Computed values

trigonal Rb$_2$BaO$_2$ (P-3m1, no. 164) was studied in DFT-r2SCAN, where its shear elastic modulus equals 9 GPa and its Young's modulus E equals 21 GPa.
orthorhombic TiNbSi$_4$ (F222, no. 22) was studied in r2SCAN+rVV10, where its shear elastic modulus equals 133 GPa and its Young's modulus E equals 316 GPa.
Within DFT-r2SCAN, trigonal Be$_2$InNb$_6$O$_{11}$ (P-3m1, no. 164) is found to have a shear elastic modulus of 32 GPa and a Young's modulus E of 83 GPa.
K2Zn21Se22 (P1) was studied in r2SCAN+rVV10, where its shear elastic modulus equals 28 GPa and its Young's modulus E equals 71 GPa.
tetragonal LiReO$_4$ (I4$_1$cd, no. 110) was studied in DFT-r2SCAN, where its shear elastic modulus equals 11 GPa and its Young's modulus E equals 30 GPa.
Zr5Si4 (P63/mcm) was studied in DFT-r2SCAN, where its shear elastic modulus equals 91 GPa and its Young's modulus E equals 223 GPa.
Mg7MoInSn7Sb16 (P1) was studied in r2SCAN+rVV10, where its shear elastic modulus equals 15 GPa and its Young's modulus E equals 41 GPa.
Within r2SCAN+U, La15Cu16O45(BO3) (Cm) is found to have a shear elastic modulus of 66 GPa and a Young's modulus E of 173 GPa.
Within DFT-r2SCAN, RbHf7Nb2N10 (R-3m) is found to have a shear elastic modulus of 128 GPa and a Young's modulus E of 323 GPa.
Within r2SCAN+rVV10, TlSnNb2S4 (P-6m2) is found to have a shear elastic modulus of 33 GPa and a Young's modulus E of 86 GPa.
Within DFT-r2SCAN, monoclinic Mg$_{17}$AlTe$_{18}$ (P2/m, no. 10) is found to have a shear elastic modulus of 12 GPa and a Young's modulus E of 32 GPa.
Within DFT-r2SCAN, trigonal LaPrF$_6$ (P321, no. 150) is found to have a shear elastic modulus of 47 GPa and a Young's modulus E of 125 GPa.